Computed values

clean Ir(111) surface, band of the bend of IrH bonded to 9 Ir (the higher in wavenumber of 2 such; one mode per cell) at the reacting site after the step H2 → H* + H* (H2 dissociates at a bond to H), slab model with a cell area of 1.0 nm²
functional: rev-vdW-DF2
remark: not checked against measurements; the product may have lower forms
infrared intensity per cell for polarization perpendicular to the surface: 0.0 km/mol

aqueous [Sr(C2H5O7P2)(H2O)7]⁻, dodecahedral, singlet, ligand bound by 1 phosphoryl O, protonated at alcohol O and phosphoryl O; ligand, in any protonation state: 1-hydroxyethane-1,1-diphosphonate
functional: B3LYP-D4/C-PCM with no outer waters
O–H bond length of the H with the most positive partial charge: 0.970 angstrom
zero-point energy (ZPE): 694.9 kJ mol⁻¹
coordination number of the Sr center: 8

gaseous GaMe2Br, name: bromodimethylgallium
functional: G0W0@ωB97X-D3(BJ)//ωB97X-D3(BJ)
remark: not checked against measurements
binding energy of the occupied level numbered 2 from the HOMO, degenerate sets counted once: 10.5 eV
binding energy of the occupied level numbered 3 from the HOMO, degenerate sets counted once: 10.9 eV
binding energy of the occupied level numbered 4 from the HOMO, degenerate sets counted once: 11.1 eV
binding energy of the occupied level numbered 5 from the HOMO, degenerate sets counted once: 14.4 eV
binding energy of the occupied level numbered 6 from the HOMO, degenerate sets counted once: 14.5 eV
binding energy of the occupied level numbered 7 from the HOMO, degenerate sets counted once: 22.3 eV

titanium incorporated on the nickel sublattice at the Σ5 (210) symmetric tilt grain boundary about [001] in CsCl-type NiAl, areal solute density 2.73 atoms/nm²
functional: r²SCAN
nearest-neighbor Ti-Ni distance (shortest): 2.39 angstrom
nearest-neighbor Ti-Al distance (shortest): 2.61 angstrom
expansion normal to the boundary relative to the clean boundary: 0.24 angstrom

hydroxylated β-Ga₂O₃(010) surface (5.8 terminal OH nm⁻², 5.8 bridging OH nm⁻²), reaction O-H* + ZrCp(NMe2)3 → O-Zr(C5H5)(NMe2)2* + HNMe2 (first ligand exchange), 1.37 nm² simulation cell
functional: rev-vdW-DF2//r2SCAN+rVV10
remark: r2SCAN+rVV10 missed its lab check on barriers; a barrierless path may exist; a lower path may exist
forward reaction barrier from the adsorbed state: 0.26 eV
transition-state energy relative to the separated reactants: -0.83 eV
barrier for the back reaction of the adsorbed products: 0.63 eV

SiO₂ on (110)-oriented Si, Si atom (bonded to 3 O at 1.62 to 1.64 Å and 1 Si at 2.43 Å; 1.4 Å from the defect's centre; 3.6 Å into the amorphous SiO2 from the interface) at an O vacancy (charge 0; 3.4 Å into the amorphous SiO2 from the interface) in a stack
functional: PBEsol ΔSCF on HSE06 geometries
remark: atoms' shifts narrowly missed their lab check; one small model of the interface; the frozen core made Si's shifts 12% too large in test molecules; includes this model's interface dipole
Si 2p binding energy shift with respect to the average in the interior of defect-free silicon: 2.94 eV
initial-state part of ΔE_B(Si 2p) w.r.t. the mean E_B of interior sites in the Si with the defect absent: 1.12 eV
final-state shift ΔE_FS(Si 2p) from the mean line inside defect-free Si: 1.82 eV

perovskite SrZrO3 with 2 Ga for Zr and 1 O vacancy in 8 formula units, lowest arrangement found, stress-free, space group Amm2, pseudocubic axes a ≤ b ≤ c
functional: r2SCAN+rVV10
remark: this method missed its lab check; the cell is polar, so this may be a frozen ferroelectric's response
soft-mode frequency (E ∥ a): 73 cm-1
ω_soft (E ∥ b): 73 cm-1
soft-mode frequency ω_s in the c direction: 121 cm-1
relative weight of the soft mode in the phonon part of the permittivity (E ∥ a): 0.14
relative weight of the soft mode in the phonon part of the permittivity (E ∥ b): 0.14
soft-mode share of the c-axis lattice permittivity: 0.16

polar orthorhombic Hf₀.₅Zr₀.₅O₂ (space group 29) with cation-site Y at 12.5% and compensating O vacancies on 3.12% of the O sublattice, on a (001) polar-phase template at 0% epitaxial strain, in its own energetically favored orientation, one Hf₁₄Zr₁₄Y₄O₆₂ quasirandom configuration
functional: r2SCAN+rVV10
remark: not checked against measurements
min(a_pc, b_pc, c_pc): 5.079 angstrom
median of the three pseudocubic lattice parameters: 5.127 angstrom
maximum pseudocubic lattice parameter: 5.255 angstrom

HZO (#7), complex of a substitutional N impurity at the O site and a substitutional Sc impurity at the Hf site, polar orthorhombic phase, Hf and Zr in alternate (001) planes, charge +1, spin 1/2, on the O site with 2 Hf and 1 Zr at a mean 2.11 Å, about C1 symmetry, nucleus: Zr with 6 O at 2.04 to 2.24 Å and 1 N at 2.21 Å, 2.21 Å from the atom with the most spin
functional: PBEsol on HSE06 geometries
remark: the isotropic part lacks core polarization
⁹¹Zr anisotropic hyperfine coupling constant b (A∥ = a + 2b): 0.16 MHz

wurtzite-type AlN with strontium substituted on 25% and germanium on 25% of the cation sites, zero stress, one Al₂₄Sr₁₂Ge₁₂N₄₈ special quasirandom structure (SQS), single-domain
functional: LDA
remark: the same calculation in r2SCAN+rVV10 missed its lab check
33 component of the piezoelectric strain tensor d: 5.6 pm/V
31 component of the piezoelectric strain tensor d: -2.6 pm/V
15 component of the piezoelectric strain tensor d: -4.3 pm/V
effective piezoelectric coefficient d33,f of a clamped film along c: 3.74 pm/V

aluminum nitride, complex of a substitutional C impurity at the N site and a substitutional Ti impurity at the Al site, charge +1, spin 1/2, about C3v symmetry, nucleus: Al with 4 N at 1.89 to 1.90 Å, 2.97 Å from the atom with the most spin
functional: DD-PBE0 on HSE06 geometries
remark: the isotropic part lacks core polarization
isotropic ²⁷Al HFCC: 9.29 MHz
²⁷Al anisotropic hyperfine constant b (A∥ = a + 2b): 0.40 MHz

the gas-phase abstraction Cu(Me-amd) + OH → Cu(CH3NC(CH2)NCH3) + H2O, Me-amd: N,N'-dimethylacetamidinate
functional: ωB97M-V//ωB97X-D3(BJ)
remark: this method missed its lab check on activation energies
doublet TS enthalpy relative to isolated reactants (T = 298 K): -65.7 kJ mol⁻¹

clean TiN(100), surface Ti atom (bonded to 5 N, and to Cl of the adsorbate; 0.1 Å below the adsorbate-free surface's top heavy atom; one of 2 alike) beside intact adsorbed HfCp2Cl2, surface coverage 0.86 nm⁻²
functional: r2SCAN ΔSCF on r2SCAN+rVV10 geometries
remark: its lab check passed, but had no case like this; its calibration, in a metal, may not carry over
Ti 2p3/2 core-level binding energy relative to E_F (calibrated against one experimental peak): 454.89 eV

amorphous In-Ga-Zn-O (In:Ga:Zn = 10:1:1), O atom (bonded to 3 In at 2.07 to 2.11 Å), sample 6, generated by quenching, no defect introduced
functional: HSE06 on r2SCAN geometries
remark: such values missed their lab check; a learned potential made the glass
NQCC C_Q for ¹⁷O: 3.41 MHz

the transition state of the gas-phase addition MoO2Cl2 + SiCl(CH3)3 → MoO(Si(CH3)3(O))Cl3, singlet path
functional: ωB97X-D3(BJ)
abs(ν_imag): 193 cm-1
Hirshfeld charge of the first reactant fragment: -0.07 e

surface reaction C5H5* → cyclo[CCHCHCHCH]* + H* over Pt(111)
functional: rev-vdW-DF2
remark: this method missed its lab check
activation energy from the adsorbed reactant: 1.35 eV

amorphous HfO₂/amorphous InGaZnO₄ heterostructure, O atom (bonded to 1 H at 0.97 Å and 3 Hf at 2.21 to 2.41 Å; bonded to the added H; 2.9 Å into the amorphous HfO2 from the interface) at interstitial H (charge +1; 3.3 Å into the amorphous HfO2 from the interface) in a stack
functional: PBEsol ΔSCF on HSE06 geometries
remark: atoms' shifts narrowly missed their lab check; one small model of the interface
O 1s CLS vs. the same atom with the defect absent: 2.01 eV
initial-state contribution to the O 1s core-level shift relative to the same atom without the defect: 1.35 eV
final-state contribution to the O 1s core-level shift relative to the same atom without the defect: 0.66 eV

Sc segregant at the Al-terminated Mo(110)/α-Al₂O₃(0001) coincidence interface, areal solute density 1/0.77 nm⁻², commensurate 11:4 surface cells, θ = 7.1°, ε(Al₂O₃) = 2.4%, -3.9%
functional: PBEsol
remark: not checked against measurements; an idealized interface, with no sites tried inside the Al2O3; the cell's two interfaces act on each other across the thin layer
E_seg at the most favorable segregation site, relative to a substitutional site in bulk Mo (negative if bound): -2.44 eV

gallium nitride, complex of a substitutional In impurity at the Ga site and a F interstitial defect, q = 0, S = 1/2, approximately C1 symmetry
functional: DD-PBE0 on HSE06 geometries
remark: this charge is never the stable one
total spin-up minus spin-down population of the F atoms: 0.07 electrons
total spin-up minus spin-down population of the Ga atoms: 0.00 electrons
total spin-up minus spin-down population of the In atoms: 0.00 electrons
total spin-up minus spin-down population of the N atoms: 0.93 electrons

amorphous HfO₂ with a surface fluorine density of 6.7 nm⁻², N atom (bonded to 2 C and Hf, and to Hf of the surface; one of 2 alike) of intact adsorbed HfCp(NMe2)3, surface coverage 0.84 nm⁻²
functional: r2SCAN on r2SCAN+rVV10 geometries
remark: one small patch, and a learned potential made the glass; the surface is metastable, as it has a lower form
ground-state Bader charge of N: -1.30 e
final-state Bader charge of N, including the core-hole charge: -1.21 e
Bader electrons gained by the adsorbate upon core-hole creation (overestimates the charge transfer): 0.15
CLS_max − CLS_min for N 1s over like atoms (initial state): 0.08 eV

bilayer of PtSSe (S-Pt-Se from the bottom) on GaS with its upper layer shifted 1/6 of the cell's long diagonal from AbbA AcB stacking, letters read from the bottom, capitals for anions, all layers strained to one lattice, AbbA BaC stacking at 1/3
functional: r2SCAN+rVV10
remark: not checked against measurements
stacking energy relative to AbbA BaC: 47.41 meV per unit cell
interlayer distance between facing atomic planes: 3.465 angstrom
potential step (top vacuum minus bottom vacuum): 638.2 mV

LiF(100), ligand transfer F* + CH3OH → OCH3* + HF, which hands OCH3 to a top Li atom (originally bonded to 5 F), 1.18 nm² cell
functional: r2SCAN+rVV10
ZPVE correction to the adsorption energy before reaction: 0.02 eV
ΔE_ZPE for the reaction, from isolated reactants to isolated products: -0.10 eV

wurtzite AlN(0001) capacitor with Ru(0001) electrodes under short-circuit boundary conditions, 8 cation planes thick, hcp Ru strained to fit the film, abrupt single-domain model, with 1/3 N removed for each outermost cation at its top interface, at the top electrode
functional: RPBE on r2SCAN+rVV10 geometries
remark: the same calculation in r2SCAN+rVV10 missed its lab check; a band edge may be pinned at the Fermi level; includes any change in the interface's bonding
change in the interfacial barrier E_C − E_F on ferroelectric switching (P away from minus toward the electrode): 1.82 eV

clean AlN(11-20), neutral Sc atom on Al's site, 1.07 nm² cell
functional: HSE06-D3(BJ)//r2SCAN+rVV10
remark: r2SCAN+rVV10 missed its lab check
surface segregation energy from the fifth layer, negative if favourable: -1.09 eV
segregation energy from the fifth atomic layer to the second atomic layer (negative if favourable): -0.10 eV
E(layer 3) − E(layer 5), negative if segregation is favourable: -0.07 eV
segregation energy from the fifth atomic layer to the fourth atomic layer (negative if favourable): 0.03 eV